First-principles data

| Formula | Symmetry | Case | Functional | Result |
|---|---|---|---|---|
| InNbSe2Te2 | P-6m2 | - | rev-vdW-DF2 | volume per atom 26 A^3/atom |
| NaSmS$_{2}$ | P4/mmm, tetragonal | -2.4% biaxial strain in the (001) plane | GGA-PBE | N(E) within ~0.2 eV of E$_{F}$ 1.624 states/eV per atom; average Fermi velocity 0.807 10⁵ m/s; spin polarization near E$_{F}$ 99.23 %; maximum atom-resolved spin moment 5.156 μ_B; total energy per atom referenced to zero strain 12.29 meV atom⁻¹; average in-plane stress (σ$_{xx}$ + σ$_{yy}$)/2 (tensile > 0) -3.561 GPa |